First-principles data

rutile TiO2, (111) film at -0.5% biaxial strain, space group C2/m, the ideal rutile cell's axes a ≤ b / PBEsol on r²SCAN+rVV10 geometries (remark: this method missed its lab check) / optical permittivity along a: 7.43 / optical permittivity along b: 7.43 / optical permittivity along c: 8.82